Relaxed structures from a DFT study of these cases:
- a 2-atom Zn cluster on Si(111), with one CH3 on each top Si atom
- a single Zn adatom on Si(111), with one CH3 on each top Si atom
- a 3-atom Zn cluster on Si(111), with one CH3 on each top Si atom
- a 4-atom Zn cluster on Si(111), with one CH3 on each top Si atom
- a 5-atom Zn cluster on Si(111), with one CH3 on each top Si atom
- a 6-atom Zn cluster on Si(111), with one CH3 on each top Si atom

They can include metastable forms and reference structures, such as a clean host or a free molecule. Learned potentials proposed many of the starting structures, and made any amorphous part.

A slab (C9H36Si54Zn3), relaxed in rev-vdW-DF2 with the first 27 atoms held:
102
Lattice="11.531 0 0 -5.7655 9.9861 0 0 0 29.4" pbc="T T F"
H 1.919 1.111 2
H 5.762 1.111 2
H 9.606 1.111 2
H -0.003 4.44 2
H 3.841 4.44 2
H 7.684 4.44 2
H -1.925 7.769 2
H 1.919 7.769 2
H 5.762 7.769 2
Si 1.919 1.111 3.496
Si 5.762 1.111 3.496
Si 9.606 1.111 3.496
Si -0.003 4.44 3.496
Si 3.841 4.44 3.496
Si 7.684 4.44 3.496
Si -1.925 7.769 3.496
Si 1.919 7.769 3.496
Si 5.762 7.769 3.496
Si 3.841 0.002 4.28
Si 7.684 0.002 4.28
Si 11.528 0.002 4.28
Si 1.919 3.33 4.28
Si 5.762 3.33 4.28
Si 9.606 3.33 4.28
Si -0.003 6.659 4.28
Si 3.841 6.659 4.28
Si 7.684 6.659 4.28
Si 3.841 0.004 6.636
Si 7.682 0.003 6.636
Si 11.527 0.003 6.636
Si 1.919 3.331 6.636
Si 5.762 3.33 6.635
Si 9.606 3.331 6.637
Si -0.003 6.66 6.637
Si 3.84 6.66 6.636
Si 7.685 6.66 6.636
Si -0.003 2.223 7.428
Si 3.841 2.223 7.43
Si 7.684 2.223 7.43
Si 5.762 5.55 7.425
Si -1.925 5.551 7.43
Si 1.918 5.55 7.429
Si -3.846 8.88 7.425
Si -0.004 8.879 7.431
Si 3.839 8.88 7.425
Si -0.003 2.224 9.785
Si 3.842 2.223 9.787
Si 7.683 2.223 9.787
Si 5.762 5.548 9.781
Si -1.925 5.551 9.788
Si 1.918 5.551 9.786
Si -3.844 8.883 9.781
Si -0.004 8.88 9.789
Si 3.836 8.883 9.78
Si 1.918 1.115 10.579
Si 5.762 1.113 10.585
Si 9.607 1.115 10.579
Si -0.003 4.442 10.583
Si 3.84 4.443 10.581
Si 7.684 4.443 10.582
Si -1.927 7.77 10.582
Si 1.918 7.77 10.581
Si 5.761 7.772 10.558
C 1.918 1.111 12.495
C 5.762 1.112 12.501
C 9.61 1.107 12.496
C -0.002 4.44 12.498
C 3.844 4.447 12.498
C 7.683 4.442 12.499
C -1.933 7.77 12.499
C 1.921 7.771 12.496
C 5.762 7.769 12.473
H 1.294 0.294 12.887
H 5.14 0.295 12.894
H 8.995 0.284 12.888
H 2.936 0.977 12.89
H 6.781 0.981 12.895
H 10.629 0.984 12.889
H 9.206 2.049 12.895
H 1.523 2.057 12.892
H 5.366 2.059 12.895
H -0.623 3.622 12.892
H 3.229 3.627 12.897
H 7.06 3.626 12.892
H 1.017 4.312 12.893
H 4.863 4.326 12.891
H 8.701 4.311 12.894
H -0.401 5.387 12.892
H 3.441 5.391 12.891
H 7.286 5.389 12.893
H -2.549 6.948 12.892
H 1.3 6.954 12.893
H 5.121 6.963 12.861
H -0.915 7.649 12.897
H 2.94 7.641 12.89
H 6.78 7.615 12.86
H -2.339 8.714 12.891
H 1.525 8.719 12.891
H 5.386 8.726 12.864
Zn 5.77 6.127 15.83
Zn 4.299 8.626 15.833
Zn -4.333 8.65 15.809

A slab (C9H36Si54Zn3), relaxed in PBEsol with the first 27 atoms held:
102
Lattice="11.531 0 0 -5.7655 9.9861 0 0 0 29.4" pbc="T T F"
H 1.919 1.111 2
H 5.762 1.111 2
H 9.606 1.111 2
H -0.003 4.44 2
H 3.841 4.44 2
H 7.684 4.44 2
H -1.925 7.769 2
H 1.919 7.769 2
H 5.762 7.769 2
Si 1.919 1.111 3.496
Si 5.762 1.111 3.496
Si 9.606 1.111 3.496
Si -0.003 4.44 3.496
Si 3.841 4.44 3.496
Si 7.684 4.44 3.496
Si -1.925 7.769 3.496
Si 1.919 7.769 3.496
Si 5.762 7.769 3.496
Si 3.841 0.002 4.28
Si 7.684 0.002 4.28
Si 11.528 0.002 4.28
Si 1.919 3.33 4.28
Si 5.762 3.33 4.28
Si 9.606 3.33 4.28
Si -0.003 6.659 4.28
Si 3.841 6.659 4.28
Si 7.684 6.659 4.28
Si 3.839 0.002 6.627
Si 7.683 0.001 6.627
Si 11.526 0.002 6.627
Si 1.917 3.33 6.627
Si 5.76 3.33 6.627
Si 9.604 3.33 6.627
Si -0.005 6.659 6.626
Si 3.838 6.66 6.627
Si 7.682 6.66 6.627
Si -0.005 2.221 7.406
Si 3.838 2.221 7.406
Si 7.682 2.22 7.403
Si -1.927 5.55 7.402
Si 1.917 5.55 7.405
Si 5.759 5.55 7.403
Si -3.849 8.879 7.406
Si -0.005 8.879 7.405
Si 3.839 8.879 7.408
Si -0.005 2.222 9.755
Si 3.838 2.222 9.756
Si 7.682 2.219 9.752
Si -1.928 5.55 9.75
Si 1.918 5.552 9.754
Si 5.758 5.552 9.752
Si -3.849 8.88 9.755
Si -0.004 8.88 9.755
Si 3.84 8.881 9.758
Si 1.916 1.113 10.542
Si 5.759 1.113 10.54
Si 9.603 1.115 10.543
Si -0.005 4.442 10.535
Si 3.838 4.441 10.54
Si 7.679 4.44 10.528
Si -1.927 7.769 10.536
Si 1.917 7.77 10.541
Si 5.761 7.769 10.542
C 1.911 1.112 12.448
C 5.757 1.111 12.446
C 9.597 1.118 12.449
C -0.017 4.443 12.442
C 3.834 4.441 12.446
C 7.673 4.44 12.432
C -1.935 7.762 12.443
C 1.91 7.767 12.447
C 5.761 7.766 12.449
H 2.553 0.309 12.844
H 6.404 0.311 12.84
H 10.247 0.323 12.847
H 4.739 0.948 12.834
H 0.892 0.956 12.836
H 8.579 0.952 12.836
H 2.282 2.071 12.843
H 6.123 2.072 12.842
H 9.958 2.082 12.844
H 0.618 3.638 12.844
H 4.475 3.638 12.841
H 8.316 3.639 12.832
H -1.041 4.287 12.82
H 2.814 4.286 12.834
H 6.655 4.288 12.826
H 0.35 5.402 12.841
H 4.206 5.4 12.841
H 8.047 5.398 12.826
H -1.301 6.952 12.837
H 2.552 6.964 12.841
H 6.402 6.962 12.843
H -2.957 7.607 12.824
H 0.891 7.61 12.833
H 4.743 7.612 12.84
H -1.562 8.716 12.848
H 2.281 8.726 12.844
H 6.136 8.723 12.845
Zn -1.862 4.166 15.731
Zn -3.243 6.489 15.729
Zn -1.935 5.697 17.99

A slab (C9H36Si54Zn3), relaxed in rev-vdW-DF2 with the first 27 atoms held:
102
Lattice="11.531 0 0 -5.7655 9.9861 0 0 0 29.4" pbc="T T F"
H 1.919 1.111 2
H 5.762 1.111 2
H 9.606 1.111 2
H -0.003 4.44 2
H 3.841 4.44 2
H 7.684 4.44 2
H -1.925 7.769 2
H 1.919 7.769 2
H 5.762 7.769 2
Si 1.919 1.111 3.496
Si 5.762 1.111 3.496
Si 9.606 1.111 3.496
Si -0.003 4.44 3.496
Si 3.841 4.44 3.496
Si 7.684 4.44 3.496
Si -1.925 7.769 3.496
Si 1.919 7.769 3.496
Si 5.762 7.769 3.496
Si 3.841 0.002 4.28
Si 7.684 0.002 4.28
Si 11.528 0.002 4.28
Si 1.919 3.33 4.28
Si 5.762 3.33 4.28
Si 9.606 3.33 4.28
Si -0.003 6.659 4.28
Si 3.841 6.659 4.28
Si 7.684 6.659 4.28
Si 3.841 0.002 6.635
Si 7.685 0.001 6.635
Si 11.529 0.002 6.635
Si 1.92 3.33 6.635
Si 5.763 3.33 6.635
Si 9.607 3.33 6.635
Si -0.002 6.659 6.635
Si 3.841 6.66 6.635
Si 7.685 6.659 6.635
Si -0.002 2.22 7.429
Si 3.841 2.22 7.429
Si 7.685 2.22 7.426
Si -1.924 5.549 7.426
Si 1.92 5.549 7.428
Si 5.762 5.55 7.426
Si -3.846 8.878 7.428
Si -0.002 8.878 7.428
Si 3.841 8.878 7.429
Si -0.002 2.219 9.784
Si 3.841 2.22 9.786
Si 7.685 2.218 9.781
Si -1.924 5.548 9.781
Si 1.921 5.549 9.783
Si 5.762 5.55 9.781
Si -3.846 8.878 9.784
Si -0.001 8.877 9.784
Si 3.841 8.878 9.785
Si 1.92 1.11 10.582
Si 5.764 1.11 10.581
Si 9.607 1.111 10.581
Si -0.001 4.439 10.576
Si 3.842 4.439 10.581
Si 7.684 4.438 10.57
Si -1.923 7.767 10.576
Si 1.92 7.767 10.581
Si 5.764 7.767 10.58
C 1.919 1.109 12.499
C 5.765 1.109 12.497
C 9.607 1.113 12.497
C -0.002 4.441 12.492
C 3.842 4.44 12.497
C 7.68 4.437 12.484
C -1.922 7.764 12.492
C 1.918 7.766 12.497
C 5.765 7.767 12.496
H 2.549 0.298 12.891
H 6.398 0.301 12.889
H 10.242 0.307 12.891
H 0.903 0.97 12.893
H 4.749 0.967 12.892
H 8.591 0.967 12.892
H 2.307 2.06 12.892
H 6.151 2.061 12.89
H 9.988 2.066 12.89
H 0.625 3.63 12.888
H 4.471 3.629 12.891
H 8.312 3.629 12.881
H -1.019 4.303 12.886
H 2.826 4.302 12.892
H 6.663 4.296 12.879
H 0.385 5.392 12.885
H 4.232 5.391 12.889
H 8.064 5.388 12.879
H -1.293 6.95 12.882
H 2.548 6.955 12.89
H 6.394 6.956 12.89
H -2.938 7.625 12.887
H 0.901 7.627 12.891
H 4.748 7.628 12.892
H -1.531 8.713 12.888
H 2.306 8.716 12.891
H 6.153 8.717 12.89
Zn -1.902 3.981 16.002
Zn -3.431 6.499 15.986
Zn -1.504 5.96 18.179

A slab (C9H36Si54Zn4), relaxed in r2SCAN+rVV10 with the first 27 atoms held:
103
Lattice="11.531 0 0 -5.7655 9.9861 0 0 0 29.4" pbc="T T F"
H 1.919 1.111 2
H 5.762 1.111 2
H 9.606 1.111 2
H -0.003 4.44 2
H 3.841 4.44 2
H 7.684 4.44 2
H -1.925 7.769 2
H 1.919 7.769 2
H 5.762 7.769 2
Si 1.919 1.111 3.496
Si 5.762 1.111 3.496
Si 9.606 1.111 3.496
Si -0.003 4.44 3.496
Si 3.841 4.44 3.496
Si 7.684 4.44 3.496
Si -1.925 7.769 3.496
Si 1.919 7.769 3.496
Si 5.762 7.769 3.496
Si 3.841 0.002 4.28
Si 7.684 0.002 4.28
Si 11.528 0.002 4.28
Si 1.919 3.33 4.28
Si 5.762 3.33 4.28
Si 9.606 3.33 4.28
Si -0.003 6.659 4.28
Si 3.841 6.659 4.28
Si 7.684 6.659 4.28
Si 3.842 0.001 6.627
Si 7.685 0.002 6.628
Si 11.528 0.002 6.627
Si 1.919 3.331 6.627
Si 5.765 3.331 6.627
Si 9.604 3.331 6.627
Si -0.003 6.659 6.628
Si 3.841 6.659 6.628
Si 7.684 6.657 6.627
Si -0.004 2.222 7.408
Si 3.843 2.221 7.407
Si 7.685 2.22 7.416
Si -1.924 5.55 7.415
Si 1.919 5.549 7.414
Si 5.763 5.549 7.416
Si -3.847 8.876 7.407
Si -0.002 8.878 7.414
Si 3.842 8.878 7.414
Si -0.009 2.225 9.755
Si 3.846 2.224 9.754
Si 7.685 2.221 9.767
Si -1.925 5.548 9.766
Si 1.919 5.548 9.762
Si 5.763 5.55 9.766
Si -3.848 8.873 9.754
Si -0.002 8.877 9.762
Si 3.842 8.879 9.763
Si 1.919 1.112 10.518
Si 5.762 1.11 10.554
Si 9.608 1.111 10.557
Si -0.002 4.44 10.557
Si 3.841 4.439 10.555
Si 7.685 4.44 10.559
Si -1.926 7.769 10.551
Si 1.922 7.768 10.552
Si 5.763 7.77 10.559
C 1.918 1.106 12.424
C 5.756 1.107 12.462
C 9.617 1.111 12.463
C -0.001 4.433 12.462
C 3.834 4.426 12.461
C 7.684 4.438 12.465
C -1.925 7.78 12.458
C 1.921 7.764 12.457
C 5.768 7.769 12.464
H 2.519 0.277 12.806
H 0.901 0.996 12.809
H 2.332 2.04 12.812
H 2.82 4.309 12.849
H 0.908 7.645 12.848
H -1.514 8.721 12.834
H 6.359 0.284 12.852
H 10.222 0.29 12.853
H 4.741 0.994 12.852
H 8.607 0.998 12.863
H 6.163 2.039 12.86
H 10.029 2.043 12.854
H 0.604 3.611 12.852
H 4.437 3.604 12.853
H 8.292 3.62 12.856
H -1.01 4.317 12.86
H 6.672 4.322 12.857
H 0.411 5.364 12.858
H 4.238 5.358 12.863
H 8.09 5.373 12.856
H 2.527 6.946 12.851
H -1.314 6.967 12.855
H 6.377 6.951 12.853
H -2.934 7.672 12.861
H 4.758 7.652 12.861
H 2.323 8.698 12.853
H 6.173 8.704 12.86
Zn 3.345 0.29 15.54
Zn 0.699 0.476 15.602
Zn 2.192 2.671 15.618
Zn -0.15 8.808 15.556

A slab (C9H36Si54Zn4), relaxed in r2SCAN+rVV10 with the first 27 atoms held:
103
Lattice="11.531 0 0 -5.7655 9.9861 0 0 0 29.4" pbc="T T F"
H 1.919 1.111 2
H 5.762 1.111 2
H 9.606 1.111 2
H -0.003 4.44 2
H 3.841 4.44 2
H 7.684 4.44 2
H -1.925 7.769 2
H 1.919 7.769 2
H 5.762 7.769 2
Si 1.919 1.111 3.496
Si 5.762 1.111 3.496
Si 9.606 1.111 3.496
Si -0.003 4.44 3.496
Si 3.841 4.44 3.496
Si 7.684 4.44 3.496
Si -1.925 7.769 3.496
Si 1.919 7.769 3.496
Si 5.762 7.769 3.496
Si 3.841 0.002 4.28
Si 7.684 0.002 4.28
Si 11.528 0.002 4.28
Si 1.919 3.33 4.28
Si 5.762 3.33 4.28
Si 9.606 3.33 4.28
Si -0.003 6.659 4.28
Si 3.841 6.659 4.28
Si 7.684 6.659 4.28
Si 3.841 0.002 6.628
Si 7.683 0.001 6.627
Si 11.528 0.001 6.626
Si 1.92 3.332 6.626
Si 5.76 3.331 6.626
Si 9.605 3.332 6.626
Si -0.003 6.659 6.628
Si 3.841 6.657 6.626
Si 7.684 6.659 6.627
Si -0.002 2.222 7.403
Si 3.841 2.22 7.413
Si 7.682 2.221 7.407
Si -1.925 5.55 7.413
Si 1.92 5.55 7.414
Si 5.763 5.549 7.415
Si -3.846 8.877 7.411
Si -0.003 8.877 7.414
Si 3.841 8.876 7.407
Si 0.002 2.224 9.747
Si 3.842 2.222 9.762
Si 7.679 2.224 9.752
Si 5.764 5.547 9.765
Si -1.925 5.551 9.761
Si 1.923 5.552 9.762
Si -3.844 8.876 9.759
Si -0.002 8.878 9.763
Si 3.842 8.872 9.752
Si 1.919 1.109 10.542
Si 9.607 1.112 10.515
Si 0 4.441 10.543
Si 5.765 7.768 10.549
Si 5.763 1.11 10.552
Si 3.841 4.439 10.557
Si 7.687 4.438 10.554
Si -1.923 7.768 10.554
Si 1.921 7.771 10.555
C 1.904 1.12 12.449
C 9.611 1.118 12.422
C -0.001 4.433 12.45
C 5.767 1.113 12.458
C 3.839 4.439 12.463
C 7.694 4.43 12.461
C -1.926 7.771 12.46
C 1.928 7.78 12.461
C 5.763 7.777 12.455
H 1.294 0.304 12.845
H 9.02 0.288 12.818
H 6.779 0.989 12.85
H 10.631 1.022 12.801
H 9.189 2.05 12.807
H 1.491 2.06 12.825
H -0.613 3.61 12.83
H 1.008 4.311 12.849
H 8.71 4.328 12.849
H -2.335 8.705 12.85
H 5.358 8.716 12.84
H 5.156 0.3 12.854
H 2.91 1.015 12.858
H 5.371 2.051 12.851
H 3.233 3.62 12.857
H 7.101 3.603 12.855
H 4.85 4.325 12.857
H -0.41 5.362 12.852
H 3.431 5.373 12.855
H 7.279 5.358 12.859
H -2.532 6.952 12.852
H 1.318 6.967 12.86
H 5.153 6.965 12.853
H -0.915 7.659 12.854
H 2.94 7.662 12.853
H 6.773 7.664 12.851
H 1.527 8.717 12.852
Zn 11.116 0.421 15.517
Zn -1.45 2.815 15.489
Zn 8.302 0.635 15.715
Zn 1.394 2.643 15.745

A slab (C9H36Si54Zn4), relaxed in r2SCAN+rVV10 with the first 27 atoms held:
103
Lattice="11.531 0 0 -5.7655 9.9861 0 0 0 29.4" pbc="T T F"
H 1.919 1.111 2
H 5.762 1.111 2
H 9.606 1.111 2
H -0.003 4.44 2
H 3.841 4.44 2
H 7.684 4.44 2
H -1.925 7.769 2
H 1.919 7.769 2
H 5.762 7.769 2
Si 1.919 1.111 3.496
Si 5.762 1.111 3.496
Si 9.606 1.111 3.496
Si -0.003 4.44 3.496
Si 3.841 4.44 3.496
Si 7.684 4.44 3.496
Si -1.925 7.769 3.496
Si 1.919 7.769 3.496
Si 5.762 7.769 3.496
Si 3.841 0.002 4.28
Si 7.684 0.002 4.28
Si 11.528 0.002 4.28
Si 1.919 3.33 4.28
Si 5.762 3.33 4.28
Si 9.606 3.33 4.28
Si -0.003 6.659 4.28
Si 3.841 6.659 4.28
Si 7.684 6.659 4.28
Si -0.002 0.001 6.627
Si 3.84 0.001 6.627
Si 7.685 0.001 6.627
Si 1.919 3.33 6.626
Si 5.762 3.33 6.627
Si 9.607 3.33 6.627
Si -0.003 6.657 6.627
Si 3.841 6.657 6.627
Si 7.685 6.658 6.628
Si -0.002 2.22 7.409
Si 3.84 2.22 7.409
Si 7.685 2.221 7.407
Si -1.925 5.549 7.412
Si 1.919 5.548 7.409
Si 5.763 5.549 7.412
Si -3.846 8.877 7.412
Si -0.003 8.877 7.407
Si 3.842 8.877 7.407
Si 0.001 2.221 9.757
Si 3.841 2.221 9.758
Si 7.686 2.221 9.754
Si -1.923 5.549 9.762
Si 1.921 5.546 9.758
Si 5.764 5.549 9.762
Si -3.845 8.877 9.762
Si -0.002 8.877 9.754
Si 3.844 8.877 9.754
Si 1.921 1.11 10.55
Si 5.764 1.111 10.537
Si 9.609 1.111 10.537
Si -0.001 4.439 10.549
Si 3.843 4.439 10.55
Si 1.921 7.767 10.538
Si 7.686 4.438 10.55
Si -1.921 7.768 10.55
Si 5.764 7.768 10.55
C 5.768 1.108 12.443
C 9.603 1.106 12.442
C 1.918 7.773 12.443
C 1.92 1.11 12.456
C -0.002 4.437 12.456
C 3.84 4.439 12.456
C 7.684 4.43 12.458
C -1.917 7.77 12.457
C 5.756 7.773 12.457
H 2.523 0.289 12.847
H 6.379 0.289 12.829
H 10.204 0.284 12.837
H 0.907 0.998 12.846
H 4.759 0.988 12.842
H 8.587 0.987 12.826
H 2.329 2.043 12.848
H 6.175 2.041 12.838
H 10.005 2.038 12.845
H 0.601 3.616 12.847
H 4.443 3.618 12.848
H 8.287 3.606 12.846
H -1.016 4.322 12.844
H 2.826 4.327 12.844
H 6.67 4.314 12.845
H 0.405 5.37 12.849
H 4.248 5.373 12.847
H -1.312 6.949 12.848
H 2.524 6.958 12.845
H 0.905 7.661 12.835
H 4.741 7.662 12.843
H -1.506 8.704 12.847
H 2.321 8.711 12.83
H 6.163 8.707 12.848
H 8.091 5.361 12.855
H 6.357 6.953 12.854
H -2.929 7.659 12.851
Zn 7.681 1.516 15.812
Zn 0.637 9.248 15.815
Zn 3.229 9.267 15.801
Zn 7.704 0.015 17.945

A slab (C9H36Si54Zn4), relaxed in r2SCAN+rVV10 with the first 27 atoms held:
103
Lattice="11.531 0 0 -5.7655 9.9861 0 0 0 29.4" pbc="T T F"
H 1.919 1.111 2
H 5.762 1.111 2
H 9.606 1.111 2
H -0.003 4.44 2
H 3.841 4.44 2
H 7.684 4.44 2
H -1.925 7.769 2
H 1.919 7.769 2
H 5.762 7.769 2
Si 1.919 1.111 3.496
Si 5.762 1.111 3.496
Si 9.606 1.111 3.496
Si -0.003 4.44 3.496
Si 3.841 4.44 3.496
Si 7.684 4.44 3.496
Si -1.925 7.769 3.496
Si 1.919 7.769 3.496
Si 5.762 7.769 3.496
Si 3.841 0.002 4.28
Si 7.684 0.002 4.28
Si 11.528 0.002 4.28
Si 1.919 3.33 4.28
Si 5.762 3.33 4.28
Si 9.606 3.33 4.28
Si -0.003 6.659 4.28
Si 3.841 6.659 4.28
Si 7.684 6.659 4.28
Si 3.839 0.003 6.629
Si 7.682 0.002 6.63
Si 11.527 0.002 6.63
Si 1.917 3.329 6.63
Si 5.761 3.33 6.63
Si 9.605 3.33 6.631
Si -0.005 6.659 6.63
Si 3.839 6.659 6.63
Si 7.683 6.659 6.63
Si -0.005 2.221 7.413
Si 3.839 2.221 7.413
Si 7.682 2.221 7.413
Si -1.926 5.55 7.413
Si 1.917 5.549 7.409
Si 5.761 5.549 7.41
Si -3.848 8.879 7.411
Si -0.006 8.879 7.41
Si 3.839 8.879 7.408
Si -0.005 2.223 9.765
Si 3.839 2.221 9.766
Si 7.681 2.223 9.765
Si 1.916 5.549 9.759
Si -1.927 5.551 9.765
Si 5.761 5.551 9.761
Si -3.847 8.881 9.762
Si -0.007 8.881 9.76
Si 3.84 8.88 9.758
Si 9.604 1.112 10.548
Si 3.838 4.442 10.547
Si 1.915 7.769 10.537
Si 5.762 7.771 10.543
Si 1.916 1.113 10.553
Si 5.761 1.112 10.553
Si -0.005 4.442 10.553
Si 7.682 4.442 10.552
Si -1.927 7.77 10.551
C 1.909 7.77 12.441
C 5.753 7.769 12.449
C 1.913 1.111 12.459
C 5.758 1.111 12.461
C 9.599 1.1 12.456
C -0.005 4.441 12.46
C 7.676 4.443 12.459
C 3.834 4.453 12.455
C -1.929 7.77 12.458
H 10.203 0.274 12.839
H 0.898 0.996 12.846
H 4.743 1 12.847
H 8.584 0.98 12.841
H -1.019 4.329 12.848
H 6.661 4.331 12.845
H 2.82 4.353 12.846
H 4.248 5.39 12.835
H -1.327 6.948 12.85
H 6.348 6.945 12.847
H 2.524 6.961 12.84
H 0.898 7.644 12.833
H -2.943 7.658 12.846
H 4.735 7.659 12.828
H 2.303 8.709 12.834
H 2.516 0.29 12.851
H 6.359 0.29 12.855
H 2.319 2.044 12.853
H 6.165 2.045 12.853
H 10.005 2.029 12.861
H 0.597 3.618 12.851
H 4.434 3.634 12.858
H 8.277 3.622 12.853
H 0.406 5.372 12.855
H 8.084 5.376 12.852
H -1.52 8.703 12.851
H 6.158 8.7 12.851
Zn 3.603 9.017 15.645
Zn 4.078 6.468 15.674
Zn 1.721 7.351 16.296
Zn 3.715 7.74 17.926

A slab (C9H36Si54Zn4), relaxed in PBEsol with the first 27 atoms held:
103
Lattice="11.531 0 0 -5.7655 9.9861 0 0 0 29.4" pbc="T T F"
H 1.919 1.111 2
H 5.762 1.111 2
H 9.606 1.111 2
H -0.003 4.44 2
H 3.841 4.44 2
H 7.684 4.44 2
H -1.925 7.769 2
H 1.919 7.769 2
H 5.762 7.769 2
Si 1.919 1.111 3.496
Si 5.762 1.111 3.496
Si 9.606 1.111 3.496
Si -0.003 4.44 3.496
Si 3.841 4.44 3.496
Si 7.684 4.44 3.496
Si -1.925 7.769 3.496
Si 1.919 7.769 3.496
Si 5.762 7.769 3.496
Si 3.841 0.002 4.28
Si 7.684 0.002 4.28
Si 11.528 0.002 4.28
Si 1.919 3.33 4.28
Si 5.762 3.33 4.28
Si 9.606 3.33 4.28
Si -0.003 6.659 4.28
Si 3.841 6.659 4.28
Si 7.684 6.659 4.28
Si 3.842 0.001 6.624
Si 7.685 0.002 6.625
Si 11.528 0.002 6.624
Si 1.919 3.331 6.624
Si 5.765 3.331 6.624
Si 9.604 3.331 6.624
Si -0.003 6.659 6.625
Si 3.841 6.659 6.625
Si 7.684 6.657 6.624
Si -0.004 2.222 7.402
Si 3.843 2.221 7.401
Si 7.685 2.22 7.41
Si -1.924 5.55 7.409
Si 1.919 5.549 7.408
Si 5.763 5.549 7.41
Si -3.847 8.876 7.401
Si -0.002 8.878 7.407
Si 3.842 8.878 7.408
Si -0.009 2.225 9.746
Si 3.846 2.224 9.745
Si -3.848 8.873 9.745
Si 7.685 2.221 9.758
Si -1.925 5.548 9.757
Si 1.919 5.548 9.754
Si 5.763 5.55 9.758
Si -0.002 8.877 9.754
Si 3.842 8.879 9.755
Si 1.919 1.112 10.508
Si 5.762 1.11 10.544
Si 9.608 1.111 10.547
Si -0.002 4.44 10.547
Si 3.841 4.439 10.545
Si 7.685 4.44 10.549
Si -1.926 7.769 10.541
Si 1.922 7.768 10.542
Si 5.763 7.77 10.548
C 1.918 1.106 12.413
C -1.925 7.78 12.448
C 1.921 7.764 12.446
C 5.756 1.107 12.452
C 9.617 1.111 12.452
C -0.001 4.433 12.452
C 3.834 4.426 12.45
C 7.684 4.438 12.454
C 5.768 7.769 12.454
H 2.557 0.294 12.797
H 6.397 0.3 12.843
H 10.26 0.306 12.844
H 0.897 0.955 12.8
H 4.736 0.953 12.843
H 2.299 2.065 12.803
H 9.996 2.068 12.845
H 0.642 3.627 12.843
H 4.475 3.621 12.844
H 8.329 3.636 12.847
H 2.816 4.268 12.84
H 6.668 4.281 12.848
H 0.378 5.388 12.849
H 8.056 5.397 12.847
H -1.276 6.983 12.846
H 2.565 6.962 12.842
H 6.415 6.967 12.844
H 0.904 7.604 12.839
H -1.547 8.745 12.825
H 2.29 8.723 12.844
H 8.602 0.957 12.854
H 6.13 2.063 12.851
H -1.015 4.276 12.851
H 4.205 5.382 12.854
H -2.939 7.631 12.852
H 4.754 7.611 12.852
H 6.14 8.728 12.851
Zn 3.345 0.29 15.53
Zn -0.15 8.808 15.547
Zn 0.699 0.476 15.592
Zn 2.192 2.671 15.608

A slab (C9H36Si54Zn4), relaxed in rev-vdW-DF2 with the first 27 atoms held:
103
Lattice="11.531 0 0 -5.7655 9.9861 0 0 0 29.4" pbc="T T F"
H 1.919 1.111 2
H 5.762 1.111 2
H 9.606 1.111 2
H -0.003 4.44 2
H 3.841 4.44 2
H 7.684 4.44 2
H -1.925 7.769 2
H 1.919 7.769 2
H 5.762 7.769 2
Si 1.919 1.111 3.496
Si 5.762 1.111 3.496
Si 9.606 1.111 3.496
Si -0.003 4.44 3.496
Si 3.841 4.44 3.496
Si 7.684 4.44 3.496
Si -1.925 7.769 3.496
Si 1.919 7.769 3.496
Si 5.762 7.769 3.496
Si 3.841 0.002 4.28
Si 7.684 0.002 4.28
Si 11.528 0.002 4.28
Si 1.919 3.33 4.28
Si 5.762 3.33 4.28
Si 9.606 3.33 4.28
Si -0.003 6.659 4.28
Si 3.841 6.659 4.28
Si 7.684 6.659 4.28
Si 3.841 0.001 6.636
Si 7.684 0.001 6.637
Si 11.527 0.002 6.636
Si 1.918 3.33 6.636
Si 5.763 3.331 6.636
Si 9.605 3.331 6.636
Si -0.003 6.659 6.637
Si 3.84 6.659 6.637
Si 7.684 6.658 6.636
Si -0.005 2.222 7.427
Si 3.841 2.221 7.426
Si 7.684 2.22 7.43
Si -1.925 5.549 7.43
Si 1.918 5.549 7.429
Si 5.762 5.549 7.43
Si -3.847 8.877 7.425
Si -0.003 8.878 7.429
Si 3.841 8.878 7.429
Si -0.007 2.224 9.783
Si 3.844 2.223 9.781
Si 7.685 2.221 9.788
Si -1.925 5.55 9.788
Si 1.92 5.549 9.786
Si 5.763 5.55 9.788
Si -3.847 8.876 9.781
Si -0.001 8.877 9.787
Si 3.841 8.878 9.786
Si 1.918 1.112 10.56
Si 5.762 1.11 10.581
Si 9.605 1.11 10.583
Si -0.003 4.441 10.583
Si 3.841 4.44 10.582
Si 7.684 4.44 10.584
Si -1.925 7.77 10.58
Si 1.921 7.767 10.58
Si 5.762 7.769 10.582
C 1.922 1.111 12.475
C 5.76 1.112 12.498
C 9.61 1.11 12.499
C 0.001 4.441 12.499
C 3.84 4.436 12.497
C 7.688 4.442 12.501
C -1.926 7.781 12.497
C 1.924 7.768 12.495
C 5.769 7.774 12.498
H 2.551 0.296 12.863
H 6.385 0.298 12.893
H 10.237 0.296 12.892
H 0.904 0.972 12.866
H 4.741 0.975 12.889
H 8.594 0.971 12.896
H 2.313 2.061 12.867
H 6.148 2.061 12.897
H 10 2.058 12.896
H 0.627 3.627 12.892
H 4.464 3.621 12.891
H 8.317 3.631 12.894
H -1.015 4.302 12.895
H 2.822 4.298 12.889
H 6.67 4.302 12.894
H 0.391 5.389 12.898
H 4.228 5.383 12.899
H 8.074 5.393 12.894
H -1.297 6.973 12.897
H 2.553 6.96 12.894
H 6.398 6.963 12.892
H -2.943 7.646 12.892
H 0.906 7.625 12.886
H 4.753 7.636 12.895
H -1.538 8.735 12.884
H 2.304 8.72 12.892
H 6.158 8.724 12.89
Zn 3.383 0.396 15.758
Zn 0.464 0.419 15.895
Zn 2.018 2.988 15.86
Zn -0.039 8.445 15.922
